DFT results

AgBa4P in P4/mmm by r²SCAN → Js 0.001 T